Li8N2Te (space group I41md) by DD-r²SCANH -> calculated maximum bandgap in the neighbourhood of the Fermi energy 4.038 eV, calculated electronic gap between occupied and empty levels 4.038 eV
orthorhombic SbP$_3$S$_6$ (space group Pmc2$_1$) by r²SCAN+D3(BJ) -> average distance d$_{avg}$ from P to the 3 nearest atoms 2.243 angstrom
orthorhombic K$_2$CuP (space group Cmcm), neutral Cu vacancy defect (Vac$_{Cu}$), 32-atom cell, chemical potentials of the pure elements by r²SCAN -> energy of formation 1.38 eV
Pd2Au2Ag3 (space group C2/m) by optB86b-vdW -> density of states within about 0.2 eV of the Fermi energy 0.312 states/eV per atom
tetragonal Ca$_2$Pt$_3$InAl$_4$ (space group P-4m2), neutral interstitial Ca (Ca$_{i}$), 30-site supercell by r²SCAN -> max. displacement of host atoms 1.029 angstrom
FeRu3Al12 (space group Amm2) by GGA-PBEsol -> atomic volume 16.7 Å³/atom
Y4Ag3Zn (space group P4/mmm) by HSE -> density of states within about 0.4 eV of the Fermi energy 0.573 states/eV per atom
Zr2Ag2In3Sn (space group Fmmm) by HSE -> calculated E$_g$ 0.00 eV
(110) cubic NbVMo$_2$ surface (space group Fm-3m), t$_{film}$ = 6.6 Å by r²SCAN -> density of states within about 0.2 eV of the Fermi energy 1.158 states/eV per atom
(100) tetragonal YHfSb surface (space group P4/nmm), t$_{film}$ = 8.5 Å by DFT-LDA -> density of states within about 0.2 eV of the Fermi energy 1.217 states/eV per atom
orthorhombic ZrSnSe$_4$ (space group Pmn2$_1$), isolated sheet, 1 monolayer by HSE06+D3(BJ) -> VBM depth below vacuum 6.38 eV
SrGa2S4 (space group I422) by GGA-PBEsol -> total (electronic + ionic) dielectric constant 10.3 [measured: SrGa2S4 (orthorhombic, Fddd): static permittivity = 14]